Simulation summary

We ran r2SCAN+rVV10 on Li3ScBr6 [C2] and found that its mh* (15° from c*) is 1.4 mₑ, its hole effective mass along b is 2.3 mₑ and its hole effective mass at 15 degrees from the crystallographic a direction is 2.4 mₑ.

In the lab, CuCl (F-43m) shows a refractive index of 1.93 (at 589 nm, 298 K). In the lab, CuCl (sphalerite, F-43m) shows an electronic permittivity of 3.61. When copper(I) chloride-IV is calculated with r2SCAN shifted to the HSE06 gap, the long-wavelength refractive index is 2.20, the high-frequency relative permittivity is 4.83, the index of refraction at 589 nm is 2.33, the direct absorption edge (α = 1 μm⁻¹) is 2.23 eV, the calculated absorption edge offset above Eg is 0.05 eV and the direct absorption edge (α = 10 μm⁻¹) is 4.11 eV.

When CdHPO3 [R-3] is calculated with r2SCAN, the band gap pressure coefficient is 33.2 meV/GPa, the calculated change in band gap per unit volumetric strain is -2.24 eV, the calculated direct band gap deformation potential ∂Eg,dir/∂ln V is -3.58 eV and the hydrostatic bulk modulus is 67.4 GPa.

When YSiBO5 [P3121] is calculated with r2SCAN, the CBM effective mass is 2.70 mₑ.

When Zr2CBi [R-3m, rhombohedral] is calculated with r2SCAN, the unscreened Drude plasma frequency ħω_p is 5.46 eV, the minimum principal-axis bare plasma energy ħω_p,min is 3.00 eV, the lowest plasmon energy is 16.99 eV, the total solar absorptance of an opaque surface is 41 %, the T_vis of a 10 nm film is 25 % and the hyperbolic bandwidth is 0.00 eV.

We ran r2SCAN on Zr5Sb3O [P63/mcm, hexagonal] and found that its calculated Eg (with SOC) is 0.00 eV.

When orthorhombic Mn2GdO5 is calculated with r2SCAN+U, the CBM effective mass is 4.70 mₑ.

We ran r2SCAN on rubidium carbodiimide (Rb2CN2) [C2/m, monoclinic] and found that its distance to the convex hull is 0.0 meV/atom, its E_coh is 4.30 eV atom⁻¹ and its theoretical density is 3.39 g cm⁻³.